Simulation summary

Zr₂Se₃ (C2/m) by DFT-r2SCAN => ⟨V_Bader⟩(Zr) 14.2 Å³, ⟨V_Bader⟩(Se) 29.3 Å³
Na₄CrO₄ (P1̄) by r2SCAN+U => ⟨V_Bader⟩(Na) 8.9 Å³, ⟨V_Bader⟩(Cr) 8.7 Å³, ⟨V_Bader⟩(O) 19.2 Å³
Ba₂Pt₃ZnSi₄ (P4̄m2) by DFT-r2SCAN => ⟨V_Bader⟩(Ba) 22.8 Å³, ⟨V_Bader⟩(Pt) 24.7 Å³, ⟨V_Bader⟩(Zn) 15.1 Å³, ⟨V_Bader⟩(Si) 15.7 Å³
FeRhPdPt (I-4m2) by DFT-r2SCAN => ⟨V_Bader⟩(Fe) 10.1 Å³, ⟨V_Bader⟩(Rh) 14.9 Å³, ⟨V_Bader⟩(Pd) 14.7 Å³, ⟨V_Bader⟩(Pt) 17.3 Å³
SrMgAu₂Si₂ (P3̄m1) by DFT-r2SCAN => ⟨V_Bader⟩(Sr) 19.1 Å³, ⟨V_Bader⟩(Mg) 5.6 Å³, ⟨V_Bader⟩(Au) 28.1 Å³, ⟨V_Bader⟩(Si) 20.4 Å³
HfNi₃Ga₂ (P6₃/mmc) by DFT-r2SCAN => ⟨V_Bader⟩(Hf) 13.2 Å³, ⟨V_Bader⟩(Ni) 13.5 Å³, ⟨V_Bader⟩(Ga) 13.2 Å³
CrGeVO₆ (P4₂nm) by r2SCAN+U => ⟨V_Bader⟩(Cr) 7.5 Å³, ⟨V_Bader⟩(Ge) 6.0 Å³, ⟨V_Bader⟩(V) 6.2 Å³, ⟨V_Bader⟩(O) 11.2 Å³
Ce₂RhN₃ (Immm) by DFT-r2SCAN => ⟨V_Bader⟩(Ce) 16.4 Å³, ⟨V_Bader⟩(Rh) 15.0 Å³, ⟨V_Bader⟩(N) 11.8 Å³
LaY₂GaC (P4/mmm) by DFT-r2SCAN => ⟨V_Bader⟩(La) 24.1 Å³, ⟨V_Bader⟩(Y) 18.4 Å³, ⟨V_Bader⟩(Ga) 43.7 Å³, ⟨V_Bader⟩(C) 19.0 Å³
Nb₂VIr (Ama2) by DFT-r2SCAN => ⟨V_Bader⟩(Nb) 14.5 Å³, ⟨V_Bader⟩(V) 11.2 Å³, ⟨V_Bader⟩(Ir) 23.5 Å³
Mg(BF₄)₃ (P6₃/m) by r2SCAN+rVV10 => ⟨V_Bader⟩(Mg) 4.8 Å³, ⟨V_Bader⟩(B) 1.0 Å³, ⟨V_Bader⟩(F) 13.3 Å³
La₃AgAu₃ (Imm2) by DFT-r2SCAN => ⟨V_Bader⟩(La) 23.7 Å³, ⟨V_Bader⟩(Ag) 25.0 Å³, ⟨V_Bader⟩(Au) 30.7 Å³
Sc₄FeCo (P4/mmm) by DFT-r2SCAN => ⟨V_Bader⟩(Sc) 14.8 Å³, ⟨V_Bader⟩(Fe) 28.7 Å³, ⟨V_Bader⟩(Co) 28.5 Å³
SrRuF6 (C2) by DFT-r2SCAN => ⟨V_Bader⟩(Sr) 16.9 Å³, ⟨V_Bader⟩(Ru) 10.5 Å³, ⟨V_Bader⟩(F) 15.5 Å³
Y3Ni2Ga7 (Cmmm) by DFT-r2SCAN => ⟨V_Bader⟩(Y) 15.8 Å³, ⟨V_Bader⟩(Ni) 16.6 Å³, ⟨V_Bader⟩(Ga) 19.8 Å³
Ca₂Pd₃Sn₅ (Cmc2₁) by DFT-r2SCAN => ⟨V_Bader⟩(Ca) 14.0 Å³, ⟨V_Bader⟩(Pd) 23.2 Å³, ⟨V_Bader⟩(Sn) 24.9 Å³